DFT results

Within DFT-r2SCAN, the Si₂N dangling-bond center near the Si(001)–Si₃N₄ interface after H addition (distance from interface 1 into the amorphous Si₃N₄: 4.4 Å) (remark: one site in one model; a lower structure may be missing; not checked against measurements) is found to have a binding energy (positive if bound) relative to interstitial H 4.3 Å into the amorphous Si3N4 (Fermi level at the VBM of Si) of 1.61 eV, a binding energy (positive if bound) relative to interstitial H 4.3 Å into the amorphous Si3N4 (Fermi level at mid-gap of Si) of 1.61 eV and a binding energy (positive if bound) relative to interstitial H 4.3 Å into the amorphous Si3N4 (Fermi level at the CBM of Si) of 1.61 eV.